At the PBEsol level, a 2D sheet of MoReS$_{4}$ (+1% uniaxial strain along the shortest lattice vector) shows a resulting in-plane strain in the transverse direction of -0.192 %.

According to LDA+U, CrTeO6 [P4mm] has a N(E) within ~0.2 eV of E$_{F}$ of 0.117 states/eV per atom.

At the PBE level, AgCd2FeTe4 [Cm] (+2% biaxial strain in the (001) plane) shows an a-axis length of 15.36 Å, a b-axis lattice constant of 4.607 Å, a unit-cell parameter c of 7.693 Å, a mass density of 5.583 g/cc, a nearest-neighbor distance averaged over all atoms of 2.716 Å and a minimum first-shell distance around Te of 2.578 Å.

According to PET-OMat-S (machine-learned potential), Mn$_{6}$FeNi [Pm$\bar{3}$, No. 200] has a formation energy per atom of 0.0 eV atom⁻¹.